Ge₂InLa₅ (No. 140) / DFT-r2SCAN / resistivity–mean free path product along the worst axis 54.8 ×10⁻¹⁶ Ω m² / degree of spin polarization of the current 11 %